Simulation summary

DD-r2SCANH+SOC gives CsBaF3 (R3c) a theoretical bandgap energy of 10.60 eV.
PBEsol gives orthorhombic BaSi2 (+1.5% [001] uniaxial strain) (remark: doubtful) a mean electronic dielectric constant ε∞ of 13.84 and a static refractive index n(0) averaged over directions of 3.720.
r²SCAN predicts that MgCd2ZnO4 (R3m) has an E_form of -1.65 eV per atom.
r²SCAN gives Sr2CdSe2F2 (P-4m2) (remark: doubtful) a hole effective mass mh* harmonically averaged over directions of 0.782 m_e.